DFT results

According to ωB97M-V//ωB97X-D3(BJ), gaseous WF4(AsH3) (name: (arsine)tetrafluorotungsten) (remark: not checked against measurements) has an adiabatic ionization energy of 7.74 eV. At the ωB97M-V//ωB97X-D3(BJ) level, gaseous MoCl4(OMe2) (name: tetrachloro(dimethyl ether)molybdenum) (remark: not checked against measurements) shows an adiabatic ionization energy of 8.38 eV. According to ωB97M-V//ωB97X-D3(BJ), gaseous GeH4 (name: germane) (remark: not checked against measurements) has an adiabatic ionization energy (the cation is rearranged) of 10.20 eV. At the r2SCAN-D4//ωB97X-D3(BJ) level, gaseous c-C4HF7 (name: heptafluorocyclobutane) (remark: not checked against measurements) shows an adiabatic ionization energy (the cation is rearranged) of 10.54 eV, an adiabatic electron affinity (the anion is much stretched) of 0.63 eV and an anion vertical detachment energy (the anion is much stretched) of 3.11 eV.